First-principles data

tetragonal Ca2NiGa3Al4 (P-4m2)
functional: PET-OMat-S (machine-learned potential)
minimum optical phonon frequency ω_min at the Γ point (imaginary modes negative): 34.34 cm^-1

monoclinic NaNiTi2F11 (C2/m)
functional: r²SCAN
largest atomic spin magnetic moment: 1.780 μB

monoclinic AuHg2InS4 (Cm)
functional: AM05
volume: 25.1 Å3/atom

cubic nickel germanate (Fd-3m), under 5 GPa
functional: HSE06
absorption edge at α = 10 μm⁻¹: 5.317 eV
reflectance at 589 nm: 10.00 %
real refractive index (589 nm): 1.925
extinction coefficient κ (λ = 589 nm): 0.000
real refractive index (193 nm): 2.118
extinction coefficient κ (λ = 193 nm): 0.482

monoclinic C6NH6Br3 (P21/m), (001) biaxial strain, ε = -2%
functional: HSE06@PBE
theoretical band-gap energy: 4.44 eV

tetragonal SrLaAu4Sn4 (P4mm)
functional: LDA
remark: doubtful: it includes the strain energy of another functional's geometry
ΔHf: -0.66 eV atom⁻¹

triclinic Ti4S6TeSe (P1)
functional: TM
remark: doubtful: it includes the strain energy of another functional's geometry
ΔHf: -1.17 eV atom⁻¹

tetragonal HfIr5Al4 (P4/mmm), +1.5% [001] uniaxial strain
functional: r²SCAN
average lateral strain: -0.446 %

Pd2Cu3In2 (C2/m), on the lattice of Pd2Au3In2
functional: LDA
theoretical band-gap energy: 0.00 eV

orthorhombic Na2TaNbO6 (Imm2)
functional: HSE06
ρ: 5.628 g/cm^3
mean nearest-neighbor separation: 2.029 Å
lattice parameter a: 5.576 Å
cell length b: 7.837 Å
c-axis length: 5.615 Å
average of the 12 shortest interatomic distances from the Na site: 2.797 Å

Ti3Co4Ag (R-3m), on the lattice of Ti3Co4Cu
functional: PET-OMat-S (machine-learned potential)
Voigt–Reuss–Hill shear modulus: 57.42 GPa
isotropic Young's modulus in the Voigt–Reuss–Hill (VRH) scheme: 157.8 GPa
elastic constant C11: 316.0 GPa
elastic constant C12: 170.8 GPa
elastic constant C13: 149.8 GPa
elastic constant C33: 311.0 GPa

orthorhombic oxygen (Cmme)
functional: HSE06+D3
theoretical minimum direct band gap: 2.177 eV
hole effective mass (harmonic mean over directions): 2.107 m0

monoclinic In2AlF6 (C2/m)
functional: mBEEF
remark: doubtful: the result may have an error that comes from the set-up or the analysis
reflectance at 589 nm: 4.982 %
real refractive index (589 nm): 0.646
extinction coefficient κ (λ = 589 nm): 0.100

tetragonal Yb2NiPdSb2 (P-4m2)
functional: HSEsol
remark: doubtful: the run may have ended in a false, metastable or unconverged electronic or spin state
average DOS within approximately ±0.2 eV of the Fermi level: 0.597 states/eV per atom
DOS spin polarization near EF: -9.61 %
largest atomic spin magnetic moment: 0.131 μB

orthorhombic Pt10CdIn (Cmmm), (001) biaxial strain, ε = -0.8%
functional: r²SCAN
volume: 15.8 Å3/atom

cubic Sr6TaO8 (Fm-3m)
functional: LDA
ΔHf: -3.34 eV atom⁻¹

Y2MnFe3Ge4 (C222)
functional: MACE-MPA-0 (machine-learned potential)
volume: 16.3 Å3/atom

tetragonal La2Ni4CoSi3 (P-4m2)
functional: PBEsol
magnetization M: 0.21 μ_B/atom

IrGa (Pnma)
functional: WC
average DOS within approximately ±0.2 eV of the Fermi level: 0.503 states/eV per atom

monoclinic Ti3Pt5 (P2/m)
functional: r²SCAN
ρ: 15.23 g/cm^3
mean nearest-neighbor separation: 2.716 Å
lattice parameter a: 5.561 Å
cell length b: 3.942 Å
c-axis length: 5.565 Å
lattice angle β of the conventional cell: 90.79 °

monoclinic Cd3Zn3SSe5 (Cm)
functional: MACE-MPA-0 (machine-learned potential)
volume: 26.2 Å3/atom

Ga5Al3Se7S (P3m1), at 1 GPa
functional: DSH
theoretical band-gap energy: 1.95 eV

rhombohedral LaKSeTe (R3m)
functional: BLYP
remark: without LO-TO splitting
highest optical phonon frequency at Γ: 147 cm^-1

cubic LiNbFeSn (F-43m), (001) biaxial strain, ε = +0.5%
functional: r²SCAN
theoretical minimum direct band gap: 1.415 eV